DFT results

At the DFT (PBEsol) level, Cu$_{2}$Sc$_{3}$Mg [P4/mmm, tetragonal] (in the MgSc$_{3}$Ru$_{2}$ lattice) shows a ρ(300 K) of 33.8 uOhm cm.

According to r2SCAN meta-GGA, NiRhCa$_{2}$Ge$_{2}$ [P$\bar{4}$m2, tetragonal] has a ρ(300 K) of 47.2 uOhm cm.

At the DFT (PBEsol) level, NiAgIn4 [P4/mmm] shows a ρ(300 K) of 7.1 uOhm cm.

According to DFT (PBEsol), IrRu$_{2}$Sc$_{3}$ [P4/mmm, tetragonal] has a ρ(300 K) of 5.7 uOhm cm.

According to DFT (PBEsol), AgPtCu4 [F-43m] has a ρ(300 K) of 8.8 uOhm cm.

At the r2SCAN meta-GGA level, Al$_{5}$Cu$_{4}$Rh [P4/m, tetragonal] shows a ρ(300 K) of 9.5 uOhm cm.

According to r2SCAN meta-GGA, LaPdGeP [P4/nmm] has a ρ(300 K) of 43.4 uOhm cm.

According to DFT (PBEsol), In$_{2}$AgBa [R3m, rhombohedral] has a ρ(300 K) of 31.5 uOhm cm.

According to DFT (PBEsol), InTi$_{4}$GeN$_{2}$ [P$\bar{6}$m2, hexagonal] has a ρ(300 K) of 28.2 uOhm cm.

At the DFT (PBEsol) level, ZnNiRuTi [Pmmm, orthorhombic] shows a ρ(300 K) of 13.7 uOhm cm.

At the r2SCAN meta-GGA level, CoMo$_{3}$ [Cmmm, orthorhombic] shows a ρ(300 K) of 12.7 uOhm cm.

At the r2SCAN meta-GGA level, MoNbGe$_{2}$ [Imm2, orthorhombic] shows a ρ(300 K) of 54.0 uOhm cm.

According to DFT (PBEsol), Nb4CN3 [Pm] has a ρ(300 K) of 65.4 uOhm cm.

According to DFT (PBEsol), YZrZn2 [Fm-3m] has a ρ(300 K) of 71.4 uOhm cm.

At the r2SCAN meta-GGA level, LaBa$_{3}$ [Fm$\bar{3}$m, cubic] shows a ρ(300 K) of 51.0 uOhm cm.

At the DFT (PBEsol) level, Al$_{2}$ZnAgLa [Imm2, orthorhombic] shows a ρ(300 K) of 20.4 uOhm cm.